Q: What does LAK on r²SCAN geometries give for an O atom (bonded to 1 Ga and 3 Zn; 3.17 Å from the defect) at interstitial H (charge -1; as H on metal; nearest metals Zn at 1.6 Å, Zn at 1.7 Å, Zn at 2.2 Å, Zn at 2.8 Å and Zn at 3.2 Å) in amorphous Ga-Zn oxide (Ga:Zn = 1:5) (remark: such values missed their lab check; a learned potential made the glass; usually not the lowest form at this charge; includes a lasting rearrangement of the glass)?
A: The quadrupole coupling C_Q of ¹⁷O is 2.85 MHz.

Q: What does scalar-relativistic r²SCAN give for the F + Ta system (two neutral atoms in free space) (lowest electronic state found, spin-unrestricted) (remark: spin-contaminated, so the true ground state's may differ)?
A: The net number of unpaired spins (0.9 Å apart) is 0.00, the net number of unpaired spins (1 Å apart) is 0.00, the net number of unpaired spins (1.1 Å apart) is 0.00, the net number of unpaired spins (1.2 Å apart) is 0.00, the net number of unpaired spins (1.3 Å apart) is 0.00 and the net number of unpaired spins (1.4 Å apart) is 0.00.